DFT results

Task: estimate the r2SCAN+rVV10 result for the 4-cation-layer rutile (P42/mnm) GeO2(110) slab in vacuum (+2% equibiaxial strain, adsorbate-free) (remark: this method missed its lab check).
Answer: change from the bulk in the spacing between cation layers 1 and 2 (counted from the surface, mean of both faces) 1.0 % and change from the bulk in the spacing between cation layers 2 and 3 (counted from the surface, mean of both faces) 0.2 %

Q: What does rev-vdW-DF2//r2SCAN+rVV10 give for the reaction MoOF4 → MoOF3* + F* at a full inhibitor layer of bis(dimethylamino)dimethylsilane (bound by SiMe2(NMe2)2 → SiC6H17N2* + ½ H2; 2.0 per nm²) on bare Mo(110) (1.54 nm² cell) (remark: not checked against measurements; the inhibitors move aside, over an unknown barrier)?
A: The reaction energy (from the separated reactants to the adsorbed products) is -3.52 eV.

Task: estimate the PBEsol on r2SCAN+rVV10 geometries result for a proton bound to oxygen at the 180-degree domain wall on (100) in polar orthorhombic (Pca21) ZrO2 (with the tetragonal pattern reversed and the polar layers in register, charge +1, defect at (0.25, 0.75, 0.25) of the non-polar parent's cell, 3-fold O site, one defect per 51 Å² of wall, wall moving with oxygen crossing the cation plane) (remark: not checked against measurements).
Answer: barrier for the same area of wall without the defect 0.086 eV

Task: estimate the HISS result for interstitial F in amorphous Ga-Zn oxide (Ga:Zn = 5:1) (at a site where it rests at charge -1 as a fluoride ion, with F bonded to Ga at 1.96 Å, Ga at 2.00 Å, Fermi level at the conduction band minimum, against ½F2) (remark: a learned potential made the glass; not checked against measurements; one site in one model).
Answer: formation energy (charge -1) -4.10 eV